| Crystal | Space group | Case | Theory | Result |
|---|---|---|---|---|
| zinc-blende GaAs | F-43m | Cu on Ga's site next to In on Ga's site | HSE06 | complex binding energy (Cu_Ga^{0} + In_Ga^{0} ⇌ (Cu_Ga-In_Ga)^{0}, positive means attraction) 0.04 eV; complex binding energy (Cu_Ga^{-1} + In_Ga^{0} ⇌ (Cu_Ga-In_Ga)^{-1}, positive means attraction) 0.06 eV; complex binding energy (Cu_Ga^{-2} + In_Ga^{0} ⇌ (Cu_Ga-In_Ga)^{-2}, positive means attraction) 0.01 eV |
| alpha-Al2O3 | R-3c | interstitial H next to interstitial O | HSE06 | complex binding energy (Fermi level in the middle of the gap, positive means attraction) 1.42 eV; complex binding energy (neutral pair from neutral constituents, positive means attraction) 2.75 eV |